Calculated properties

| Crystal | Symmetry | Case | Theory | Remark | Result |
|---|---|---|---|---|---|
| ordered In0.25Al0.75As0.5Sb0.5 (11-20) | #156 | 10.6 Å film | PBEsol | - | surface energy γ 0.44 J/m² |
| Br6Cs2W (111) | #225 | 12.2 Å film | BEEF-vdW | doubtful: it includes the strain energy of another functional's geometry | surface energy γ 0.13 J/m² |
| AlCa2Si | - | film, in (010) orientation,, about 11 Å thick (on the ordered crystal's own axes) | PBEsol | - | mean density of states in a window of roughly ±0.2 eV centred on EF 0.492 states/eV per atom |
| ordered Sr0.8Ca0.2Te | #139 | - | MACE-MPA-0 (machine-learned potential) | - | compression modulus 35 GPa |
| CoNi3 | #166 | - | r2SCAN | - | average volume per atom 10.6 A^3/atom |
| Fe11Si5 | #221 | In substituting for Fe (In_Fe) (next to 3 Fe and 5 Si), 9.09% In | HSE06 | - | mean density of states in a window of roughly ±0.4 eV centred on EF 0.305 states/eV per atom; spin polarisation in the vicinity of the Fermi level -28.43 %; cell spin magnetic moment 25.08 μ_B; max. atomic spin moment ms 3.077 μ_B |
| HgNaSe | #12 | neutral interstitial Xe atom (Xe_i), 24-atom cell | DD-r²SCANH | doubtful: the cell, or its vacuum, may be too small for this result | computed maximum gap around the Fermi energy 2.050 eV; computed electronic gap between occupied and empty levels 2.050 eV |
| Cd2ZnSSe2 | P3m1 | (11-20) surface, 4.1 Å film | HSE06 | - | mean distance to the closest neighbouring atom 2.424 Å; distance between the top and bottom atomic planes of the slab 2.747 Å; shortest nearest-neighbor distance 2.276 Å |
| NSc2 (11-20) | #166 | 9.6 Å film | SOGGA | doubtful: it includes the strain energy of another functional's geometry | surface energy γ 1.88 J/m² |
| Mn2PdPt9 | #123 | neutral Pd monovacancy (V_Pd), 48-atom cell | PBEsol | doubtful | cell spin magnetic moment 34.1 μ_B |
| CrNb3 | #225 | neutral Nb monovacancy (V_Nb) (next to 4 Cr and 4 Nb), 32-atom cell | HSE06 | - | mean density of states in a window of roughly ±0.4 eV centred on EF 0.866 states/eV per atom |
| Cd3PbSe4 | #6 | As substituting for Se (As_Se) (site 1 of 4), 6.25% As | HISS | - | computed maximum gap around the Fermi energy 0.418 eV; computed electronic gap between occupied and empty levels 0.316 eV; cell spin magnetic moment 1 μ_B; max. atomic spin moment ms 0.203 μ_B |